With PBEsol, we obtain for the band of the C-C stretch of CH3 bonded to C (mixed with the wag of CH2 bonded to C and Si; one mode per cell) at the reacting site after the step O-H* + Si(nPr)(OMe)3 → O-Si(nPr)(OMe)2* + MeOH on SiO₂ (amorphous, surface OH: 4.1 nm⁻²) (1.5 nm² supercell) (remark: such values missed their lab check in r2SCAN+rVV10; one small patch, and a learned potential made the glass; the product may have lower forms) an ω_harm of 1032 cm⁻¹.
With r2SCAN+rVV10, we obtain for the band of the bend of OH bonded to two Al (the 2nd highest in wavenumber of 3 such; 2 modes per cell) at the reacting site before the step O-H* + MoCl5 → O-MoCl4* + HCl on hydroxyl-terminated α-Al₂O₃(0001) (15.3 μ-OH/nm²) (1.4 nm² supercell) (remark: such values missed their lab check in r2SCAN+rVV10; less sure, as it couples to atoms that were held) an intensity-weighted ⟨ν̃_harm⟩ of 802 cm⁻¹ and a harmonic vibrational frequency upon H-to-D isotopic substitution of 642 cm⁻¹.
With ωB97X-D3(BJ), we obtain for gaseous AsF2⁺ (singlet, cation of: arsenic difluoride) a harmonic vibrational frequency of mode 1 of 3 (ascending order) of 308 cm⁻¹, a harmonic vibrational frequency of mode 2 of 3 (ascending order) of 837 cm⁻¹ and a harmonic vibrational frequency of mode 3 of 3 (ascending order) of 854 cm⁻¹.
Calculations on the band of the umbrella of SiH3 bonded to Ge (one mode per cell) at the reacting site after the step SiH3CH3(g) → SiH3* + CH3* (at neighbouring atoms of two dimers in one row (bare Ge and bare Ge)) on Si(001)-(2×1) slab with the remaining surface sites passivated by hydrogen (2.4 nm² supercell) with r2SCAN+rVV10 (remark: the product may have lower forms) yield an ω_harm of 858 cm⁻¹ and a harmonic vibrational frequency upon H-to-D isotopic substitution of 635 cm⁻¹.
With rev-vdW-DF2, we obtain for the band of the bend of CH bonded to two C (mixed with the C-C stretch of CH bonded to two C; the highest in wavenumber of 8 such; 2 modes per cell) at the reacting site after the step aniline → NHPh* + H* (aniline dissociates at a bond to H) on bare Cu(111) surface (0.9 nm² supercell) (remark: such values missed their lab check in r2SCAN+rVV10; the product may have lower forms) an intensity-weighted ⟨ν̃_harm⟩ of 1445 cm⁻¹.
With r2SCAN+rVV10, we obtain for the band of the Ge-H stretch of GeH bonded to three Ge (one mode per cell) at the reacting site before the step Ge-H* + SiMe3(NMe2) → Ge-NMe2* + SiHMe3 on H-terminated Ge(100)-(2×1) (one H per dimer atom) (1.3 nm² supercell) an ω_harm of 2057 cm⁻¹, an anharmonic frequency (Morse estimate) of 1976 cm⁻¹ and a harmonic vibrational frequency upon H-to-D isotopic substitution of 1464 cm⁻¹.
With rev-vdW-DF2, we obtain for the band of the antisymmetric deformation of CH3 bonded to N (mixed with the umbrella of CH3 bonded to N; the lower in wavenumber of 2 such; 2 modes per cell) at the reacting site after the step SiMe3(NMe2) → SiMe3* + NMe2* on bare AlN(10-10) (0.9 nm² supercell) (remark: the product may have lower forms) an intensity-weighted ⟨ν̃_harm⟩ of 1383 cm⁻¹.
Calculations on a pair made of silicon substituting for gallium and an oxygen vacancy in InGaZnO₄ (space group P2/m, #10) (Ga and Zn ordered in rows, charge +1, C1 but nearly Cs symmetry, local vibrational mode: the highest of 4, mainly a stretch of O-Si) with RPBE at r2SCAN's lattice (remark: its lab check passed, but had no case like this) yield a harmonic vibrational wavenumber of 904 cm⁻¹.
With PBEsol, we obtain for the band of the N-H stretch of weakly hydrogen-bonded NH bonded to two Si (one mode per cell) at the reacting site before the step N-H* + SiMe2(NMe2)2 → N-SiMe2(NMe2)* + HNMe2 on β-Si3N4(0001) with 6.0 NH2 and 6.0 NH per nm² (1.5 nm² cell) (remark: such values missed their lab check in r2SCAN+rVV10) an ω_harm of 3162 cm⁻¹.
With PBEsol, we obtain for the band of the bend of OH bonded to three In (the higher in wavenumber of 2 such; 3 modes per cell) at the reacting site before the step O-H* + HfCl4 → O-HfCl3* + HCl on hydroxylated bixbyite In2O3(111), with 3.4 bridging OH per nm² (1.8 nm² cell) (remark: such values missed their lab check in r2SCAN+rVV10) an intensity-weighted ⟨ν̃_harm⟩ of 636 cm⁻¹.
With PBEsol, we obtain for the band of the bend of OH bonded to two Hf (the highest in wavenumber of 4 such; one mode per cell) at the reacting site after the step O-H* + SiMe3(NMe2) → O-SiMe3* + HNMe2 on HfO₂(1̄11) (monoclinic, hydroxylated, terminal OH 2.3/nm², bridging OH 2.3/nm²) (1.3 nm² supercell) (remark: such values missed their lab check in r2SCAN+rVV10; the product may have lower forms) an ω_harm of 1108 cm⁻¹.
With ωB97X-D3(BJ), we obtain for gaseous S(OH)⁻ (singlet, anion of: hydroxosulfur) a harmonic vibrational frequency of mode 1 of 3 (ascending order) of 679 cm⁻¹, a harmonic vibrational frequency of mode 2 of 3 (ascending order) of 1081 cm⁻¹ and a harmonic vibrational frequency of mode 3 of 3 (ascending order) of 3894 cm⁻¹.
With r²SCAN, we obtain for N on P's site next to O on P's site in zinc-blende InP (space group F-43m) (charge 0, Cs symmetry, local vibrational mode: the 5th highest of 6) a harmonic vibrational wavenumber of 384 cm⁻¹ and a harmonic wavenumber after ¹⁶O → ¹⁸O isotopic substitution of the defect's oxygen of 365 cm⁻¹.
Calculations on a vacancy of Sn next to interstitial H in rutile SnO2 (space group P42/mnm) (charge -3, C1 but nearly Cs symmetry, local vibrational mode: the highest of 3 found about its light atoms, mainly a stretch of O-H) with HSE06 at r2SCAN's lattice (remark: further local modes may be missing) yield a harmonic vibrational wavenumber of 3587 cm⁻¹.
Calculations on interstitial C in β-Ga2O3 (space group C2/m) (charge +4, Cs symmetry, local vibrational mode: the 3rd highest of 4 found about its light atoms, mostly of atoms other than the defect's C) with PBEsol at r2SCAN's lattice (remark: its lab check passed, but had no case like this; further local modes may be missing) yield a harmonic vibrational wavenumber of 1033 cm⁻¹.
With ωB97X-D3(BJ), we obtain for gaseous Se(OH) (name: hydroxoselenium) a harmonic vibrational frequency of mode 1 of 3 (ascending order) of 741 cm⁻¹, a harmonic vibrational frequency of mode 2 of 3 (ascending order) of 1112 cm⁻¹ and a harmonic vibrational frequency of mode 3 of 3 (ascending order) of 3840 cm⁻¹.
Calculations on a pair made of silicon substituting for gallium and a nitrogen self-interstitial in hexagonal GaN (charge 0, Cs symmetry, local vibrational mode: the 7th highest of 11, mostly of atoms other than the defect's N and Si, in a phonon gap) with r²SCAN (remark: its lab check passed, but had no case like this) yield a harmonic vibrational wavenumber of 515 cm⁻¹.
With ωB97X-D3(BJ), we obtain for gaseous SbFBr⁻ (singlet, anion of: bromofluoroantimony) (remark: a ground state's spin is unsure) a harmonic vibrational frequency of mode 1 of 3 (ascending order) of 128 cm⁻¹, a harmonic vibrational frequency of mode 2 of 3 (ascending order) of 222 cm⁻¹ and a harmonic vibrational frequency of mode 3 of 3 (ascending order) of 518 cm⁻¹.
With r2SCAN+rVV10, we obtain for the band of the antisymmetric deformation of CH3 bonded to O (2 modes per cell) at the reacting site before the step OMe* + H* → MeOH (earlier: MeOH dissociates at a bond to H) on bare Ru(0001) surface (1.0 nm² supercell) (remark: such values missed their lab check in r2SCAN+rVV10) an intensity-weighted ⟨ν̃_harm⟩ of 1463 cm⁻¹ and a harmonic vibrational frequency upon H-to-D isotopic substitution of 1057 cm⁻¹.
Calculations on the band of the antisymmetric deformation of CH3 bonded to Si (6 modes per cell) at the reacting site after the step O-H* + SiMe3(NMe2) → O-SiMe3* + HNMe2 on hydroxylated MgO(111), with 13.1 bridging OH per nm² (0.9 nm² supercell) with r2SCAN+rVV10 (remark: such values missed their lab check in r2SCAN+rVV10; the product may have lower forms) yield an intensity-weighted ⟨ν̃_harm⟩ of 1477 cm⁻¹ and a harmonic vibrational frequency upon H-to-D isotopic substitution of 1066 cm⁻¹.
With ωB97X-D3(BJ), we obtain for gaseous PO2I⁻ (doublet, anion of: iododioxophosphorus) a harmonic vibrational frequency of mode 1 of 6 (ascending order) of 147 cm⁻¹, a harmonic vibrational frequency of mode 2 of 6 (ascending order) of 169 cm⁻¹, a harmonic vibrational frequency of mode 3 of 6 (ascending order) of 354 cm⁻¹, a harmonic vibrational frequency of mode 4 of 6 (ascending order) of 452 cm⁻¹, a harmonic vibrational frequency of mode 5 of 6 (ascending order) of 1095 cm⁻¹ and a harmonic vibrational frequency of mode 6 of 6 (ascending order) of 1307 cm⁻¹.